Simulation summary

hydroxylated (101) face of α-cristobalite SiO₂ with 4.9 OH nm⁻² present as single silanols, band of the bend of OH bonded to Si (the lower in wavenumber of 2 such; one mode per cell) at the reacting site before the step O-Ru(EtCp)* + N2H4 → O-Ru(NHNH2)* + EtCpH (earlier: Ru(EtCp)(dmpd) binds at O-H and loses dmpd as Hdmpd; dmpd = 2,4-dimethylpentadienyl), lateral cell size 1.6 nm² by rev-vdW-DF2 (remark: such values missed their lab check in r2SCAN+rVV10) -> harmonic wavenumber 985 cm-1